DFT results

- PdNiSi$_2$ (Pmn2$_1$): PET-OMat-S (machine-learned potential) K$_0$ 150 GPa
- TaVN$_2$ (P$\bar{6}$): SevenNet-l3i5 (machine-learned potential) K$_0$ 295 GPa
- beta-mercury(II) sulfide (F$\bar{4}$3m): LDA K$_0$ 65 GPa; vs lab value: HgS (phase not stated): bulk modulus = 68.6 GPa
- WMoO$_4$ (Cm): PBE+D3(BJ) K$_0$ 105 GPa
- Al4ZrTiO10 (Amm2): r²SCAN K$_0$ 187 GPa
- MgScGaO$_4$ (R3m): MACE-MPA-0 (machine-learned potential) K$_0$ 153 GPa
- Ge$_3$As$_4$ (P$\bar{4}$3m): r²SCAN K$_0$ 55 GPa
- CdZn$_5$Te$_2$SSe$_3$ (Cm): Stillinger-Weber (force field) K$_0$ 73 GPa
- In12P6BiSb4As (Cm): MACE-MPA-0 (machine-learned potential) K$_0$ 48 GPa
- ThCu2 (P6/mmm): GGA-PBEsol K$_0$ 107 GPa
- Pb4TeS3 (Pm-3m): MACE-MPA-0 (machine-learned potential) K$_0$ 45 GPa
- MgHgSeTe (R3m): GGA-PBEsol K$_0$ 43 GPa